## bare W(110) slab, surface W atom (bonded to 10 W, and to Sn of the adsorbate; level with the adsorbate-free surface's top heavy atom) beside reacted Sn(NMe2)4 (split into C4H12N2Sn (on W) and 2 × C2H6N (on W)), coverage 0.88 per nm²
RPBE ΔSCF on r²SCAN+rVV10 geometries results
remark: its lab check passed, but had no case like this; other products may be lower
EB(W 4f7/2) (EF = 0, calibrated to one experimental line): 31.05 eV
W 4f7/2 core-level shift with respect to the substrate line: -0.34 eV